Simulation summary

Q: What does r2SCAN+rVV10 give for a surface Ir atom (bonded to 9 Ir, and to N of the adsorbate; 0.3 Å above the adsorbate-free surface's top heavy atom) beside reacted NF3 (split into FN (on Ir) and 2 × F (on Ir)) on pristine Ir(111) (surface coverage 0.98 nm⁻²) (remark: other products may be lower)?
A: The shortest bond length Ir-Ir is 2.73 Å, the longest bond length Ir-Ir is 2.89 Å and the bond length Ir-N (to the adsorbate) is 1.79 Å.